First-principles data

Formula & Symmetry & Case & Method & Remark & Surface energy [J/m2] \\
\hline
Ag$_2$P$_3$(111) surface & No. 12 & - & r²SCAN & - & 0.64 \\
A15 Zr3Au & Pm-3n & (321) surface & r2SCAN+rVV10 & - & 2.14 \\
Ba2InSbO6 & Fm-3m & (211) surface & r²SCAN & - & 1.44 \\
Ni$_5$ZnAl$_2$(010) surface & No. 65 & nonmagnetic calculation & r²SCAN & - & 2.31 \\
Cd$_2$SnGeP$_4$(100) surface & No. 82 & - & r²SCAN & - & 0.80 \\
Cu$_2$HgSiSe$_3$S(010) surface & No. 8 & - & r²SCAN & - & 0.46 \\
HfCoGa & P-62m & (10-11) surface & r²SCAN & - & 2.16 \\
Ag$_6$ZnIn$_2$(130) surface & No. 63 & - & r²SCAN & - & 0.82 \\
thallium hexafluoroantimonate(01$\bar{1}$2) surface & No. 166 & - & r2SCAN+rVV10 & - & 0.22 \\
Ba$_4$Ta$_2$O$_9$(10$\bar{1}$4) surface & No. 176 & - & r²SCAN & - & 0.74 \\
NaNi$_2$H$_3$S$_2$O$_{10}$(001) surface & No. 12 & - & r2SCAN+U & - & 0.37 \\
Cu$_3$InTe$_4$(01$\bar{1}$1) surface & No. 156 & - & r²SCAN & perhaps lowered by a distortion & 0.20 \\